Crystal; Space group; Functional; Result
Nd3CuGeS7; P63; r2SCAN; "effective mass of holes in the a–b plane 1.1 m₀; m_h* along c 5.2 m₀"
HfTi2O6; C2/m; r2SCAN; "effective hole mass along a direction tilted 5° from the normal to the a–b plane 0.93 m₀; m_h* along b 2.4 m₀; effective mass of holes at 5° to the a-axis 2.5 m₀"
SmSeCl; Pmmn; r²SCAN+rVV10; "m_h* along b 0.18 m₀; hole effective mass along the a axis 1.3 m₀"
SrVO3; Cmcm; r²SCAN+U; "m_h* along c 18 m₀; hole effective mass along the a axis 31 m₀"
Rb3MgGe2Br9; P-3m1; r²SCAN+rVV10; "effective mass of holes in the a–b plane 1.4 m₀; m_h* along c 0.47 m₀"
Pb(SeH)I; P6_3mc; r²SCAN+rVV10; "effective mass of holes in the a–b plane 1.0 m₀; m_h* along c 1.2 m₀"
SiO2; C222; r2SCAN; m_h* along c 39 m₀
LaBi3Te6; P2_1/m; r²SCAN+rVV10; "m_h* along c 0.48 m₀; m_h* along b 0.96 m₀; m_h* normal to the bc plane 4.9 m₀"
KNH2; P2_1/m; r²SCAN+rVV10; "hole effective mass along the a axis 0.78 m₀; m_h* along b 3.6 m₀"
Li4OsH6; R-3c; r2SCAN; "effective mass of holes in the a–b plane 6.2 m₀; m_h* along c 6.6 m₀"
Cs2TeI2Cl4; I4/mmm; r²SCAN+rVV10; "effective mass of holes in the a–b plane 1.8 m₀; m_h* along c 2.2 m₀"
orthorhombic EuCoO3; -; r²SCAN+U; "hole effective mass along the a axis 2.2 m₀; m_h* along b 3.1 m₀; m_h* along c 7.5 m₀"
K5AgO2S; P4/mmm; r²SCAN+rVV10; "effective mass of holes in the a–b plane 2.4 m₀; m_h* along c 13 m₀"
LuCu2O4; C2/c; r2SCAN; "m_h* along b 3.2 m₀; hole effective mass m_h* at 13° from the (100) normal 4.1 m₀; hole effective mass m_h* at 13° from [001] 12 m₀"
C7H6CuIN4; C2; r²SCAN+rVV10; "m_h* along c 5.4 m₀; m_h* along b 9.9 m₀"
ZrTi2O6; P1; r2SCAN; "hole effective mass m_h* at 11° from the (100) normal 2.0 m₀; hole mass m_h at 16° off the b-axis 4.5 m₀; effective hole mass along a direction tilted 12° from the normal to the a–b plane 6.5 m₀"
TbWN3; P2_1/m; r2SCAN; "effective hole mass along a direction tilted 9° from the normal to the a–b plane 0.49 m₀; m_h* along b 1.2 m₀; effective mass of holes at 9° to the a-axis 4.9 m₀"
Na3V(BO3)(PO4); P21/m; r²SCAN+U; m_h* along b 3.6 m₀
CaTe2O5; P2_1/c; r2SCAN; "hole effective mass m_h* at 19° from the (100) normal 4.0 m₀; hole effective mass m_h* at 19° from [001] 5.1 m₀; m_h* along b 6.5 m₀"
Ac4CuO7; C2/m; r2SCAN; "m_h* along b 0.24 m₀; effective mass of holes at 3° to the a-axis 4.1 m₀"
Ca2ZrTiGe2O10; P-1; r2SCAN; "effective hole mass along a direction tilted 9° from the normal to the a–b plane 1.6 m₀; hole effective mass at 14° from [110] 3.5 m₀; hole effective mass at 10° from [1−10] 7.0 m₀"
YbMgH4; Cmc21; r2SCAN; "hole effective mass along the a axis 7.2 m₀; m_h* along c 11 m₀; m_h* along b 31 m₀"
KCuGa2Cl8; P-3; r²SCAN+rVV10; "effective mass of holes in the a–b plane 34 m₀; m_h* along c 22 m₀"
CsRbCdBr4; P21/m; r²SCAN+rVV10; "m_h* along b 0.43 m₀; hole effective mass along the a axis 7.0 m₀; effective hole mass along the ab-plane normal 12 m₀"